gas-phase dissociative electron attachment e⁻ + ZnMe2(PH3) → ZnMe(PH3) + CH3⁻ by ωB97M-V//ωB97X-D3(BJ) (remark: not checked against measurements) -> thermochemical threshold energy at 0 K 3.14 eV
loss of Cl⁻ from ZrCl(OH)3 on gas-phase electron attachment to leave neutral Zr(OH)3 by CCSD(T)//ωB97X-D3(BJ) (remark: not checked against measurements) -> thermochemical threshold energy at 0 K 1.60 eV
gas-phase dissociative electron attachment e⁻ + Si(NH2)(OMe) → Si(OMe) + NH2⁻ by PBE0-D3(BJ)//ωB97X-D3(BJ) (remark: not checked against measurements) -> thermochemical threshold energy at 0 K 3.78 eV
dissociative ionization of gas-phase AsO2 by electron impact to give AsO⁺ + O + 2e⁻ by r2SCAN-D4//ωB97X-D3(BJ) (remark: not checked against measurements) -> thermochemical threshold energy at 0 K 12.43 eV